Relaxed structures from a DFT study of interstitial H near the interface of SiO2 on relaxed Si0.25Ge0.75(001)

They can include metastable forms and reference structures, such as a clean host or a free molecule. Learned potentials proposed many of the starting structures, and made any amorphous part.

A periodic cell (Ge70H5O72Si66, net moment 1 μB), relaxed in r2SCAN:
213
Lattice="11.2212 0 0 0 11.2212 0 0.0683 0.5976 30.4881" pbc="T T T"
O 10.614 5.427 0.067
O 0.034 0.116 0.287
O 3.577 11.183 0.445
Ge 6.704 1.165 0.496
Ge 1.679 7.39 0.492
O 5.349 9.33 0.488
Si 0.93 1.407 0.744
Si 4.864 4.83 0.705
Si 6.706 6.431 0.692
Si 9.532 4.456 0.798
Si 10.107 10.29 0.814
Si 5.91 8.394 1.717
Si 2.766 0.424 1.829
Ge 10.678 2.766 1.86
Ge 5.718 2.94 1.92
Ge 3.017 5.867 1.87
Ge 8.362 0.133 2.015
Ge 0.128 8.606 1.98
Ge 8.34 5.77 2.286
H 0.642 3.703 2.614
Ge 4.22 1.619 3.332
Ge 4.365 7.307 3.296
Ge 7.083 9.793 3.327
Ge 1.61 10.033 3.304
Ge 9.905 7.24 3.427
Ge 1.755 4.594 3.534
Ge 9.646 1.504 3.57
Ge 7.051 4.213 3.571
Si 2.949 8.641 4.746
Ge 5.632 11.308 4.688
Ge 0.082 0.138 4.755
Si 2.953 3.014 4.832
Ge 0.083 5.805 4.825
Ge 5.614 5.758 4.797
Si 8.525 8.598 4.827
Si 8.453 2.956 4.995
Ge 1.484 1.608 6.139
Ge 7.021 1.503 6.207
Si 4.26 4.379 6.227
Si 9.905 4.371 6.211
Ge 7.108 7.169 6.156
Ge 1.514 7.255 6.153
Si 4.268 9.985 6.161
Si 9.897 9.981 6.179
Ge 5.67 8.599 7.543
Ge 2.888 0.168 7.557
Ge 0.07 2.981 7.583
Ge 5.654 2.975 7.603
Ge 2.861 5.785 7.575
Ge 8.506 5.766 7.588
Ge 0.067 8.62 7.588
Ge 8.498 11.352 7.579
Ge 4.241 1.588 9.028
Ge 9.877 1.576 9.002
Ge 7.113 4.342 9.02
Ge 1.475 4.369 9.013
Ge 4.263 7.206 8.988
Ge 9.87 7.204 9.016
Ge 1.494 9.993 9.022
Ge 7.087 9.961 9.002
Si 2.874 3.001 10.41
Si 8.519 2.972 10.405
Ge 0.027 5.745 10.413
Ge 5.648 5.759 10.388
Si 2.893 8.593 10.402
Si 8.465 8.594 10.398
Ge 0.058 11.385 10.431
Ge 5.672 11.381 10.412
Si 9.836 9.966 11.748
Ge 1.49 1.623 11.812
Ge 7.116 1.602 11.797
Si 9.859 4.334 11.796
Si 4.243 4.374 11.774
Ge 1.482 7.162 11.763
Ge 7.06 7.191 11.778
Si 4.271 9.969 11.767
Ge 11.206 8.544 13.092
Ge 0.051 3.017 13.237
Ge 5.683 3.056 13.163
Ge 2.849 5.718 13.21
Ge 8.449 5.728 13.151
Ge 5.614 8.576 13.198
Ge 2.931 11.391 13.157
Ge 8.512 11.367 13.192
Ge 1.411 9.962 14.421
Ge 4.363 1.611 14.581
Ge 9.862 1.607 14.644
Ge 9.859 7.092 14.56
Ge 4.158 7.191 14.636
Ge 7.11 9.923 14.586
Ge 1.473 4.348 14.744
Ge 7.019 4.463 14.685
Si 8.528 8.526 15.938
Si 2.681 8.597 15.919
Si 8.441 3.022 15.992
Ge 0.1 11.348 15.957
Ge 5.775 11.368 15.998
Si 2.907 2.871 16.053
Ge 0.038 5.821 16.148
Ge 5.577 5.918 16.138
Ge 3.79 10.371 17.029
Si 2.059 0.856 17.125
Si 10.324 9.517 17.117
Si 7.22 1.555 17.342
Si 0.851 7.845 17.259
Si 4.278 4.303 17.39
Si 7.064 7.385 17.42
Ge 9.91 4.211 17.497
H 10.926 3.167 17.983
O 8.419 0.9 18.29
O 7.725 6.266 18.392
O 6.487 8.55 18.443
O 3.294 5.093 18.492
H 3.989 10.02 18.498
Si 5.56 2.675 18.553
O 9.904 9.946 18.657
O 1.877 0.79 18.786
O 1.041 7.724 18.911
O 4.376 1.622 19.001
Si 8.88 5.513 19.231
Si 9.006 11.08 19.382
O 0.881 5.235 19.641
Si 2.927 1.596 19.721
Si 2.369 4.631 19.743
O 9.94 6.639 19.748
O 2.257 3.048 19.816
O 6.265 3.172 19.927
Si 6.643 9.153 19.941
Si 0.32 6.723 19.96
O 7.706 10.363 20.041
O 9.952 0.622 20.477
O 8.162 4.859 20.539
O 5.199 9.691 20.477
Si 6.718 4.277 20.996
O 5.568 5.417 21.029
O 7.116 7.987 20.984
O 3.167 1.024 21.198
O 2.969 5.111 21.153
O 3.948 7.504 21.241
O 0.642 7.167 21.473
Si 4.207 5.972 21.688
Si 4.395 8.986 21.708
Si 10.539 11.465 21.95
O 3.101 9.827 22.162
O 10.037 9.946 22.16
O 0.929 11.456 22.189
O 6.853 3.518 22.403
Si 2.538 11.341 22.369
Si 6.9 7.974 22.593
O 5.504 8.772 22.899
O 9.881 1.228 23.046
Si 0.463 6.894 23.05
O 6.859 6.464 23.157
O 10.964 5.476 23.343
O 4.198 5.83 23.299
O 8.114 8.664 23.353
Si 9.63 9.133 23.482
O 10.715 7.986 23.72
O 3.084 0.614 23.811
O 1.888 6.977 23.784
Si 6.544 3.057 23.914
O 5.165 2.232 24.032
Si 9.301 1.942 24.374
O 7.69 2.014 24.367
O 9.846 3.44 24.391
Si 3.181 6.311 24.466
Si 10.105 4.993 24.627
Si 7.131 5.92 24.665
O 6.517 4.421 24.81
O 8.733 5.825 24.834
O 9.609 10.062 24.767
Si 4.063 1.381 24.853
O 2.785 5.027 25.345
O 3.894 7.43 25.383
O 9.763 1.19 25.735
O 3.151 2.437 25.658
O 6.48 6.995 25.707
O 4.758 11.609 25.945
O 10.975 5.181 25.97
Si 10.182 10.873 25.997
O 0.578 10.741 26.08
Si 3.179 3.868 26.386
Si 5.132 7.616 26.407
O 5.187 9.177 26.851
O 4.607 4.166 27.074
Si 4.49 10.608 27.207
O 9.557 10.225 27.347
O 2.881 10.476 27.349
Si 1.378 11.012 27.469
O 2.129 3.822 27.585
Si 10.725 5.117 27.557
O 4.878 6.729 27.74
O 1.211 1.363 27.769
O 9.233 5.67 27.89
O 10.887 3.59 28.127
O 6.777 4.89 28.179
Si 5.191 5.194 28.167
O 0.603 6.105 28.239
Si 1.107 2.857 28.35
O 0.623 10.167 28.628
Si 10.284 9.695 28.691
O 5.018 11.172 28.653
O 10.332 8.104 28.927
Si 8.024 5.545 28.953
Si 0.193 7.027 29.513
O 4.563 4.978 29.642
H 7.477 2.31 29.748
O 7.506 6.934 29.663
O 1.519 2.801 29.906
O 9.475 10.337 29.931
O 8.53 4.554 30.141
Si 5.093 11.364 30.288
H 2.718 9.022 30.412

A periodic cell (Ge70H5O72Si66, net moment 1 μB), relaxed in r2SCAN:
213
Lattice="11.2212 0 0 0 11.2212 0 0.0683 0.5976 30.4881" pbc="T T T"
O 10.227 5.875 0.062
O 5.445 9.27 0.423
O 11.046 0.268 0.45
Ge 6.648 1.168 0.493
H 1.155 4.134 0.513
Ge 1.621 7.391 0.509
O 3.593 11.026 0.512
Si 1.001 1.353 0.718
Si 4.774 4.839 0.734
Si 6.681 6.367 0.748
Si 9.595 4.6 0.873
Si 10.02 10.289 0.872
Ge 0.262 3.385 1.596
Si 5.918 8.373 1.719
Si 2.75 0.306 1.853
Ge 5.635 2.927 1.92
Ge 2.929 5.863 1.932
Ge 8.308 0.186 2.029
Ge 0.073 8.603 2.007
Ge 8.271 5.719 2.389
Ge 4.149 1.591 3.332
Ge 4.329 7.313 3.301
Ge 7.038 9.825 3.345
Ge 1.563 9.988 3.348
Ge 9.749 1.621 3.416
Ge 1.51 4.449 3.388
Ge 9.839 7.242 3.459
Ge 6.961 4.161 3.614
Ge 0.033 0.159 4.721
Ge 5.573 11.304 4.7
Si 2.833 2.996 4.781
Ge 0.018 5.768 4.81
Ge 5.554 5.753 4.808
Si 2.921 8.619 4.774
Si 8.47 8.614 4.842
Si 8.469 2.929 4.941
Ge 1.429 1.589 6.142
Ge 1.477 7.21 6.139
Ge 7.02 1.479 6.169
Si 4.174 4.363 6.193
Si 9.85 4.364 6.214
Ge 7.057 7.166 6.16
Si 4.225 9.976 6.182
Si 9.857 9.992 6.165
Ge 5.61 2.96 7.546
Ge 2.839 0.159 7.561
Ge 0.024 2.974 7.581
Ge 2.816 5.763 7.585
Ge 8.457 5.759 7.587
Ge 0.032 8.6 7.557
Ge 5.63 8.591 7.556
Ge 8.465 11.341 7.584
Ge 4.213 1.581 9.009
Ge 9.838 1.568 9.004
Ge 7.051 4.331 8.996
Ge 1.431 4.352 9.018
Ge 4.221 7.191 8.99
Ge 9.834 7.197 9.004
Ge 7.054 9.949 9.007
Ge 1.451 9.97 9.011
Si 2.849 2.992 10.404
Si 8.469 2.966 10.392
Ge 5.609 5.748 10.386
Ge 11.211 5.739 10.411
Si 2.855 8.582 10.401
Si 8.437 8.584 10.399
Ge 5.638 11.376 10.408
Ge 11.243 11.37 10.425
Ge 1.466 1.606 11.802
Ge 7.081 1.597 11.797
Si 9.818 4.325 11.787
Si 4.212 4.364 11.777
Ge 1.45 7.153 11.765
Ge 7.032 7.176 11.774
Si 4.238 9.961 11.763
Si 9.806 9.956 11.75
Ge 11.182 8.539 13.096
Ge 11.245 3.005 13.223
Ge 5.655 3.051 13.169
Ge 2.824 5.713 13.211
Ge 8.42 5.718 13.153
Ge 5.588 8.569 13.191
Ge 2.907 11.383 13.16
Ge 8.483 11.364 13.19
Ge 1.391 9.955 14.425
Ge 4.338 1.606 14.588
Ge 9.843 1.598 14.641
Ge 9.837 7.082 14.557
Ge 4.139 7.185 14.638
Ge 7.083 9.918 14.582
Ge 1.449 4.338 14.737
Ge 6.996 4.457 14.694
Si 8.51 8.523 15.927
Si 2.665 8.593 15.923
Si 8.43 3.017 15.995
Ge 0.084 11.344 15.961
Ge 5.755 11.363 16.003
Si 2.886 2.872 16.06
Ge 11.243 5.814 16.143
Ge 5.559 5.919 16.149
Ge 3.77 10.367 17.038
Si 2.041 0.858 17.135
Si 10.313 9.501 17.107
Si 7.213 1.546 17.343
Si 0.84 7.831 17.265
Si 4.264 4.303 17.404
Si 7.06 7.389 17.422
Ge 9.905 4.208 17.498
H 10.925 3.165 17.982
O 8.414 0.881 18.281
O 7.74 6.277 18.386
O 6.493 8.555 18.449
O 3.294 5.08 18.528
H 3.973 10.013 18.508
Si 5.558 2.673 18.554
O 9.89 9.917 18.648
O 1.865 0.803 18.796
O 1.034 7.713 18.915
O 4.365 1.623 18.983
Si 8.887 5.516 19.23
Si 9.014 11.067 19.374
Si 2.93 1.593 19.729
O 0.892 5.239 19.696
Si 2.377 4.627 19.789
O 9.946 6.632 19.77
O 2.263 3.043 19.866
O 6.252 3.164 19.936
Si 0.324 6.73 19.991
Si 6.66 9.146 19.951
O 7.721 10.358 20.056
O 9.992 0.612 20.437
O 8.164 4.849 20.526
O 5.22 9.682 20.498
Si 6.729 4.263 21.003
O 7.137 7.967 20.977
O 5.58 5.401 21.059
O 3.206 0.998 21.189
O 2.984 5.109 21.196
O 3.971 7.497 21.267
O 0.644 7.209 21.496
Si 4.227 5.967 21.724
Si 4.431 8.976 21.736
Si 10.579 11.482 21.917
O 3.15 9.826 22.211
O 10.029 9.989 22.172
O 0.967 11.434 22.168
O 6.903 3.5 22.402
Si 2.575 11.34 22.378
Si 6.941 7.941 22.59
O 5.553 8.746 22.914
O 9.952 1.298 22.976
Si 0.526 6.989 23.092
O 6.903 6.432 23.157
O 4.231 5.839 23.338
O 8.171 8.608 23.337
O 11.062 5.572 23.443
Si 9.646 9.176 23.501
O 3.106 0.655 23.812
O 1.975 7.09 23.781
O 10.8 8.1 23.765
Si 6.622 3.04 23.918
O 5.254 2.198 24.028
Si 9.397 1.993 24.321
O 9.89 3.507 24.319
O 7.784 2.011 24.365
Si 3.218 6.359 24.494
Si 10.167 5.035 24.675
Si 7.193 5.914 24.672
Si 4.104 1.413 24.847
O 6.604 4.403 24.82
O 9.517 10.12 24.776
O 8.795 5.869 24.862
O 2.745 5.094 25.364
O 3.956 7.428 25.447
O 3.234 2.531 25.604
O 9.944 1.257 25.656
O 6.539 6.988 25.708
O 0.576 10.577 26.033
Si 10.206 10.914 25.963
O 4.751 11.632 25.961
O 10.982 5.128 26.062
Si 3.201 3.932 26.381
Si 5.218 7.623 26.439
O 5.267 9.196 26.844
O 4.622 4.268 27.063
Si 4.506 10.594 27.195
O 2.898 10.385 27.298
O 1.308 1.377 27.413
O 9.557 10.429 27.365
Si 1.418 10.993 27.364
O 2.162 3.826 27.591
Si 10.711 5.006 27.644
O 5.027 6.767 27.802
O 9.198 5.517 27.95
Si 1.175 2.745 28.247
O 10.934 3.469 28.163
Si 5.211 5.21 28.228
O 6.759 4.753 28.362
O 0.536 5.981 28.413
O 10.476 8.219 28.63
Si 10.329 9.821 28.651
O 0.637 10.396 28.656
O 4.985 11.165 28.654
Si 8.041 5.42 29.075
Si 0.109 7.121 29.485
H 7.418 2.313 29.745
O 1.637 2.403 29.746
O 4.473 5.026 29.658
O 7.499 6.825 29.737
O 9.506 10.28 29.957
O 8.642 4.48 30.274
Si 5.098 11.311 30.289
H 2.673 9.029 30.459

A periodic cell (Ge70H5O72Si66, charge -1), relaxed in r2SCAN:
213
Lattice="11.2212 0 0 0 11.2212 0 0.0683 0.5976 30.4881" pbc="T T T"
O 11.101 0.254 0.351
Ge 1.505 7.305 0.448
Ge 6.653 1.165 0.515
O 5.366 9.278 0.464
O 3.555 11.084 0.469
Si 4.743 4.801 0.726
Si 6.64 6.343 0.731
Si 0.931 1.425 0.828
Si 10.056 10.3 0.82
Si 9.812 4.782 0.933
H 10.999 5.553 1.633
Si 5.842 8.326 1.719
Si 2.724 0.327 1.84
Ge 5.629 2.912 1.933
Ge 2.817 5.752 1.859
Ge 8.306 0.128 2.015
Ge 10.969 3.001 2.037
Ge 0.04 8.58 1.979
Ge 8.255 5.738 2.352
Ge 4.137 1.574 3.34
Ge 1.388 4.314 3.309
Ge 4.231 7.215 3.264
Ge 7.008 9.779 3.328
Ge 1.542 9.966 3.318
Ge 9.69 1.544 3.482
Ge 9.79 7.251 3.456
Ge 6.979 4.159 3.587
Ge 11.222 0.094 4.743
Ge 5.553 11.273 4.69
Si 2.793 2.977 4.764
Ge 5.521 5.706 4.782
Ge 11.208 5.733 4.751
Si 2.878 8.574 4.751
Si 8.437 8.604 4.859
Si 8.415 2.89 4.966
Ge 1.406 1.555 6.131
Ge 7.015 7.137 6.142
Ge 1.427 7.169 6.115
Ge 6.972 1.456 6.186
Si 4.143 4.329 6.182
Si 9.828 4.341 6.192
Si 4.196 9.935 6.157
Si 9.824 9.962 6.194
Ge 5.599 8.562 7.548
Ge 2.815 11.343 7.547
Ge 5.567 2.93 7.552
Ge 11.221 2.951 7.567
Ge 2.786 5.741 7.566
Ge 8.425 5.73 7.568
Ge 11.221 8.556 7.559
Ge 8.435 11.328 7.595
Ge 4.179 1.549 9.01
Ge 9.815 1.554 9.004
Ge 1.409 4.328 9.008
Ge 7.026 4.304 8.988
Ge 4.189 7.167 8.982
Ge 9.8 7.162 9.003
Ge 1.425 9.937 9.002
Ge 7.026 9.924 9.004
Si 8.448 2.95 10.393
Si 2.824 2.97 10.403
Ge 5.586 5.726 10.378
Ge 11.189 5.712 10.408
Si 2.831 8.559 10.401
Si 8.412 8.562 10.398
Ge 11.222 11.347 10.417
Ge 5.614 11.352 10.409
Si 9.786 9.937 11.748
Ge 1.443 1.585 11.799
Ge 7.061 1.577 11.797
Si 4.193 4.344 11.775
Si 9.799 4.304 11.79
Ge 1.427 7.131 11.766
Ge 7.007 7.156 11.771
Si 4.216 9.939 11.764
Ge 8.404 5.704 13.149
Ge 11.165 8.525 13.1
Ge 5.64 3.037 13.173
Ge 11.228 2.985 13.224
Ge 2.812 5.697 13.214
Ge 5.571 8.552 13.193
Ge 8.468 11.349 13.193
Ge 2.889 11.369 13.159
Ge 1.378 9.943 14.43
Ge 4.323 1.591 14.59
Ge 9.832 1.583 14.648
Ge 9.818 7.065 14.558
Ge 4.131 7.17 14.646
Ge 7.067 9.903 14.584
Ge 1.435 4.32 14.736
Ge 6.985 4.449 14.696
Si 8.496 8.51 15.93
Si 2.657 8.584 15.926
Si 8.424 3.015 15.997
Ge 0.079 11.335 15.974
Ge 5.745 11.353 16.009
Si 2.876 2.863 16.065
Ge 11.235 5.802 16.142
Ge 5.563 5.918 16.164
Si 10.305 9.482 17.1
Ge 3.761 10.357 17.051
Si 2.037 0.853 17.153
Si 7.217 1.538 17.34
Si 0.835 7.817 17.262
Si 4.266 4.292 17.4
Ge 9.902 4.203 17.506
Si 7.066 7.389 17.456
H 10.923 3.16 17.99
O 8.441 0.879 18.257
O 7.761 6.284 18.42
O 3.315 5.075 18.537
O 6.511 8.553 18.495
H 3.965 9.995 18.52
Si 5.565 2.669 18.552
O 9.867 9.881 18.643
O 1.871 0.819 18.817
O 1.037 7.71 18.913
O 4.38 1.616 18.999
Si 8.907 5.511 19.255
Si 9.029 11.066 19.355
Si 2.947 1.597 19.748
O 0.922 5.242 19.721
Si 2.41 4.638 19.81
O 9.97 6.617 19.81
O 2.298 3.054 19.902
O 6.249 3.197 19.924
Si 0.351 6.732 20.009
Si 6.682 9.175 19.985
O 7.722 10.408 20.058
O 10.042 0.594 20.395
O 8.184 4.837 20.548
O 5.239 9.702 20.532
Si 6.733 4.277 21.007
O 7.2 8.038 21.037
O 5.614 5.444 21.063
O 3.22 0.998 21.207
O 3.024 5.14 21.207
O 4.011 7.527 21.334
O 0.702 7.235 21.501
Si 4.266 5.988 21.756
Si 4.466 9.01 21.789
Si 10.597 11.472 21.889
O 10.052 9.977 22.149
O 0.98 11.443 22.188
O 3.177 9.848 22.261
O 6.854 3.502 22.402
Si 2.59 11.36 22.41
Si 6.994 8.011 22.649
O 9.921 1.294 22.907
O 5.599 8.812 22.96
Si 0.582 7.005 23.099
O 6.933 6.49 23.176
O 11.108 5.59 23.419
O 4.271 5.824 23.365
O 8.214 8.676 23.43
Si 9.714 9.214 23.524
O 3.112 0.697 23.837
O 2.024 7.078 23.808
O 10.856 8.119 23.767
Si 6.616 3.063 23.933
O 5.23 2.262 24.097
O 9.768 3.572 24.087
Si 9.37 2.037 24.226
O 7.759 1.988 24.33
Si 3.262 6.341 24.533
Si 10.162 5.029 24.603
Si 7.243 5.951 24.683
O 6.676 4.431 24.819
O 8.848 5.94 24.836
O 9.701 10.212 24.762
Si 4.103 1.428 24.904
O 2.796 5.072 25.398
O 4.005 7.409 25.481
O 9.997 1.402 25.575
O 3.219 2.509 25.7
O 6.591 7.012 25.725
Si 10.311 11.082 25.946
O 10.956 4.947 25.991
O 4.772 11.613 25.97
O 0.689 10.84 26.076
Si 3.254 3.933 26.448
Si 5.266 7.605 26.482
O 5.305 9.181 26.88
O 4.713 4.243 27.061
Si 4.546 10.584 27.224
O 2.943 10.365 27.336
O 9.625 10.618 27.334
Si 1.507 11.065 27.469
Si 10.684 4.954 27.585
O 1.53 1.422 27.738
O 2.255 3.897 27.693
O 5.102 6.721 27.822
O 9.156 5.392 27.888
O 10.996 3.461 28.17
O 0.511 6.029 28.216
Si 5.295 5.161 28.265
Si 1.265 2.857 28.413
O 10.467 8.289 28.394
O 6.814 4.678 28.48
Si 10.346 9.879 28.586
O 0.672 10.382 28.668
O 5.029 11.174 28.669
Si 8.129 5.378 29.17
Si 11.243 7.153 29.287
O 4.468 4.978 29.646
O 7.449 6.793 29.728
H 7.417 2.316 29.767
O 9.527 10.262 29.915
O 1.603 2.752 29.977
O 10.072 6.472 30.146
Si 5.085 11.327 30.312
O 8.734 4.505 30.398
H 2.599 8.917 30.4

A periodic cell (Ge70H5O72Si66, charge -1), relaxed in r2SCAN:
213
Lattice="11.2212 0 0 0 11.2212 0 0.0683 0.5976 30.4881" pbc="T T T"
O 10.554 5.599 0.129
O 11.061 0.327 0.289
Ge 6.695 1.165 0.498
Ge 1.69 7.424 0.495
O 5.346 9.321 0.48
O 3.573 11.212 0.518
Si 0.953 1.462 0.717
Si 4.814 4.821 0.731
Si 6.676 6.407 0.73
Si 10.071 10.361 0.827
Si 9.625 4.505 0.906
Si 5.875 8.389 1.72
Si 2.644 0.512 1.932
Ge 5.73 2.941 1.923
Ge 2.918 5.807 1.884
Ge 8.349 0.182 2.045
Ge 0.122 8.653 1.968
Ge 11.065 3.014 2.059
Ge 8.305 5.781 2.329
H 1.716 1.313 3.098
Ge 4.247 1.601 3.317
Ge 1.464 4.368 3.312
Ge 4.316 7.256 3.292
Ge 7.063 9.808 3.332
Ge 1.594 10.032 3.324
Ge 9.883 7.277 3.421
Ge 9.751 1.583 3.51
Ge 7.041 4.2 3.593
Si 2.86 2.969 4.722
Si 2.922 8.616 4.74
Ge 5.626 11.31 4.689
Ge 0.045 0.092 4.753
Ge 5.574 5.729 4.798
Ge 0.055 5.772 4.759
Si 8.494 8.605 4.833
Si 8.466 2.928 4.978
Ge 1.454 1.576 6.103
Ge 1.48 7.221 6.122
Ge 7.071 7.159 6.138
Si 4.247 9.974 6.144
Ge 7.017 1.491 6.198
Si 4.159 4.354 6.169
Si 9.881 4.375 6.193
Si 9.842 9.989 6.194
Ge 2.856 0.153 7.536
Ge 5.592 2.965 7.544
Ge 5.643 8.592 7.533
Ge 0.054 2.97 7.551
Ge 2.828 5.775 7.565
Ge 8.473 5.757 7.57
Ge 0.027 8.593 7.557
Ge 8.46 11.346 7.605
Ge 4.213 1.575 9.004
Ge 9.858 1.578 8.99
Ge 7.059 4.33 8.977
Ge 1.446 4.355 8.999
Ge 4.231 7.199 8.973
Ge 9.838 7.192 9.002
Ge 1.463 9.969 8.992
Ge 7.049 9.951 9.008
Si 2.853 2.993 10.395
Si 8.48 2.969 10.379
Ge 11.22 5.733 10.399
Ge 5.619 5.752 10.369
Si 2.864 8.586 10.39
Si 8.44 8.586 10.392
Ge 0.036 11.373 10.41
Ge 5.636 11.375 10.407
Si 9.814 9.962 11.736
Ge 1.471 1.611 11.794
Ge 7.09 1.597 11.784
Si 9.824 4.329 11.779
Si 4.22 4.367 11.763
Ge 1.456 7.153 11.751
Ge 7.035 7.179 11.765
Si 4.239 9.963 11.761
Ge 8.427 5.726 13.145
Ge 11.188 8.543 13.082
Ge 11.248 3.007 13.215
Ge 5.663 3.054 13.156
Ge 2.831 5.715 13.199
Ge 5.593 8.572 13.186
Ge 2.91 11.389 13.154
Ge 8.49 11.366 13.181
Ge 1.392 9.961 14.416
Ge 9.84 7.093 14.549
Ge 4.346 1.611 14.579
Ge 9.846 1.603 14.633
Ge 4.142 7.189 14.629
Ge 7.091 9.921 14.576
Ge 1.453 4.342 14.725
Ge 7.001 4.462 14.681
Si 8.517 8.532 15.931
Si 2.667 8.598 15.913
Si 2.89 2.876 16.049
Si 8.431 3.022 15.985
Ge 0.088 11.351 15.954
Ge 5.763 11.367 15.997
Ge 11.247 5.822 16.132
Ge 5.565 5.924 16.139
Ge 3.773 10.373 17.029
Si 2.045 0.864 17.128
Si 10.317 9.518 17.112
Si 7.219 1.554 17.338
Si 0.84 7.841 17.251
Si 4.268 4.306 17.388
Si 7.061 7.396 17.419
Ge 9.901 4.218 17.486
H 10.918 3.177 17.983
O 8.424 0.91 18.292
O 7.73 6.287 18.398
O 6.493 8.567 18.444
Si 5.559 2.678 18.543
O 3.296 5.088 18.509
H 3.968 10.018 18.5
O 9.907 9.951 18.657
O 1.869 0.81 18.793
O 1.037 7.719 18.903
O 4.372 1.626 18.99
Si 8.884 5.52 19.225
Si 9.019 11.093 19.381
Si 2.933 1.6 19.726
O 0.888 5.238 19.668
Si 2.377 4.637 19.766
O 9.945 6.636 19.763
O 2.271 3.054 19.858
O 6.257 3.173 19.922
Si 6.658 9.169 19.94
Si 0.326 6.729 19.968
O 7.721 10.379 20.048
O 9.974 0.635 20.471
O 8.165 4.854 20.528
O 5.218 9.714 20.483
Si 6.721 4.275 20.989
O 5.577 5.42 21.025
O 7.132 8 20.977
O 3.194 1.014 21.194
O 2.979 5.135 21.171
O 3.977 7.521 21.229
O 0.659 7.201 21.473
Si 4.226 5.992 21.69
Si 4.42 9 21.711
Si 10.565 11.493 21.948
O 3.123 9.83 22.176
O 10.04 9.986 22.176
O 0.956 11.461 22.186
O 6.864 3.516 22.395
Si 2.565 11.347 22.377
Si 6.925 7.98 22.588
O 5.532 8.783 22.899
O 9.932 1.283 23.033
O 6.876 6.468 23.14
Si 0.5 6.94 23.057
O 10.996 5.526 23.349
O 4.232 5.873 23.301
O 8.148 8.653 23.346
Si 9.649 9.162 23.497
O 10.764 8.042 23.729
O 3.116 0.625 23.814
O 1.931 7.018 23.783
Si 6.58 3.061 23.914
O 5.23 2.193 24.038
Si 9.372 1.986 24.378
O 7.762 2.064 24.37
O 9.937 3.477 24.418
Si 3.215 6.338 24.476
Si 10.144 5.042 24.638
Si 7.145 5.931 24.652
O 6.525 4.433 24.798
O 8.745 5.832 24.808
O 9.591 10.088 24.782
Si 4.104 1.377 24.866
O 2.817 5.035 25.319
O 3.923 7.428 25.428
O 3.212 2.466 25.641
O 9.836 1.217 25.723
O 6.508 7.01 25.691
O 10.983 5.3 25.984
Si 10.203 10.891 26.006
O 4.769 11.599 25.967
O 0.592 10.701 26.085
Si 3.221 3.892 26.378
Si 5.177 7.617 26.44
O 5.218 9.179 26.88
O 4.643 4.196 27.075
Si 4.502 10.605 27.244
O 2.89 10.441 27.343
O 9.562 10.294 27.365
O 2.143 3.853 27.547
Si 1.402 11.02 27.464
Si 10.718 5.127 27.567
O 1.278 1.387 27.677
O 4.984 6.72 27.77
O 9.218 5.635 27.925
O 10.884 3.563 28.006
Si 5.233 5.175 28.216
Si 1.113 2.868 28.282
O 6.803 4.794 28.31
O 0.591 6.063 28.315
Si 10.297 9.746 28.703
O 0.624 10.265 28.665
O 4.999 11.184 28.682
O 10.382 8.147 28.833
Si 8.069 5.468 29.054
Si 0.195 7.08 29.523
H 7.48 2.293 29.748
O 4.529 4.978 29.654
O 7.525 6.863 29.725
O 1.467 2.841 29.837
O 9.473 10.331 29.953
O 8.671 4.51 30.227
Si 5.045 11.38 30.34
H 2.757 9.039 30.433
